First-principles data

[r2SCAN+D3(BJ)] titanium tin sulfide TiSn2S6 [R-3, rhombohedral]: cell volume per atom = 22.0 Å^3/atom
[r2SCAN+D3(BJ)] anorpiment (arsenic trisulfide), pressurized to 2 GPa: hole effective mass mh* harmonically averaged over directions = 1.154 m_0, median optical transition energy E_med = 5.164 eV